Computed values

Calculations on a neutral zirconium-site vacancy in D019 ZrNi3 [P63/mmc] (24-atom host supercell) with DFT (PBEsol) yield a density of states within about 0.4 eV of the Fermi energy of 1.142 states/eV per atom.
Calculations on the (11-20) surface of Al2O3 [R3m] (7.5 Å film) with HSE06@PBE yield an EA of 3.07 eV. Experimentally, Al2O3 (phase not stated) has an electron affinity of 1 eV.
Calculations on a sheet of Sb8Se6Te5S with DFT-LDA yield a mean nearest-neighbor separation of 2.735 Å, a z_max − z_min of the atomic positions of 11.33 Å, a cell parameter a of 4.046 Å, a lattice parameter b of 11.29 Å, a mean Te–neighbor distance (2 nearest neighbors) of 2.921 Å and a mean S–neighbor distance (2 nearest neighbors) of 2.623 Å.
With MACE-MPA-0 (machine-learned potential), we obtain for indium-site silicon in hexagonal In2GaAlO6 [P-6m2] (site fraction 1/6) a ΔE_sub of -1.55 eV.
Calculations on orthorhombic YSc2In2N5(010) [Imm2] (6.9 Å thick) with r2SCAN+rVV10 yield a surface energy σ of 1.29 J/m2.
With DFT-LDA, we obtain for a neutral tantalum antisite on the titanium site in orthorhombic TiTaSi4 [Amm2] (30-atom cell, μi = μi(pure element)) (remark: doubtful: it includes the strain energy of another functional's geometry) an E_f of 1.00 eV.
Calculations on an ultrathin sheet of rhombohedral indium monosulfide (InS) [R3m] (1 ML) with HSE06@PBE yield an ionization energy of 6.90 eV.
With DFT (PBEsol), we obtain for chalcopyrite magnesium silicon phosphide(110) (16.2 Å thick) an EA of 4.34 eV.